Within r2SCAN, Cu3Pd4O12 [#204] is found to have a density of electronic states at εF of 0.38 per eV per atom.
Within r2SCAN, NbCo2B2 [#139] is found to have a real part of the dielectric function at 633 nm of -1.8 and an ε″(633 nm) of 22.
Na2HgZnBr6 [#155] was studied in r2SCAN+rVV10, where its electron effective mass mn* (density of states) equals 0.54 m0, its conduction-band effective DOS at 300 K equals 9.9e+18 cm⁻³, its energy of the next conduction band above the lowest one equals 1.58 eV, its mh* equals 1.7 m0, its mh* (DOS) equals 3.8 m0 and its 300 K effective density of valence-band states NV equals 1.8e+20 cm⁻³.
Within r2SCAN with spin–orbit coupling, Rb2Ag2SnCl6 [#12] is found to have a spin-splitting energy ΔE (VB) of 0.00 meV, a VB spin-splitting coefficient α of 0.00 eV Å, a conduction-band spin splitting Δc of 0.00 meV and a CB spin-splitting coefficient α of 0.00 eV Å.